First-principles data

With rev-vdW-DF2, we obtain for the reaction Al(N(CH3)2)I2* → Al(N(CH3)2)I* + I* on Al-terminated θ-CuAl2(001) (remark: this method puts whole depositions too far uphill) a ΔE_r (each adsorbed species calculated separately) of -0.15 eV.
With r2SCAN, we obtain for an O atom (bonded to 3 In; 3.22 Å from the defect) at an O vacancy holding one H (charge +1; as H on metal; the missing O was bonded to 1 In and 3 Zn; nearest metals Zn at 1.9 Å, Zn at 2.3 Å, In at 2.6 Å, Zn at 2.9 Å and Ga at 3.2 Å) in melt-quenched amorphous InGaZnO4 (quench rate 270 K/ps) (remark: not checked against measurements; a learned potential made the glass; includes a lasting rearrangement of the glass; without the cell's charged background, about 0.2 eV higher per unit of positive charge; with the core hole its sign may differ) an initial-state ΔBE(O 1s) vs. the O mean in the defect-free film of -0.13 eV and an O 1s BE shift (initial state only, same atom, defective minus pristine) of -0.11 eV.